| Crystal | Symmetry | System | Method | Result |
|---|---|---|---|---|
| IrGeSe | P-1, No. 2 | neutral selenium vacancy, 36-site supercell, all Δμ = 0 relative to the elemental phases | r2SCAN | defect formation enthalpy ΔH_f 3.65 eV |
| Sr2PdZn3Ga4 | C222, No. 21 | tin-for-zinc substitution (5-fold site), site fraction 1/9 | r2SCAN | density of states within about 0.4 eV of the Fermi energy 0.407 states/eV per atom |
| Sc4TiN5 | I4/mmm | (110) surface, 8.8 Å film | PBEsol | surface formation energy 1.31 J m-2 |
| Cd4Hg2S3Te3 | Cm, No. 8 | - | PBEsol | ΔE_f -0.34 eV/atom |